Calculated properties

BiVSe4 (#8), at 2 gigapascals | PBE+D3(BJ) | a: 11.60 Å | lattice parameter b: 3.506 Å | c-axis length: 6.693 Å | calculated density: 7.190 g/cm^3 | avg. NN distance r_NN: 2.541 Å | shortest Bi–X distance (X in the first shell): 2.862 Å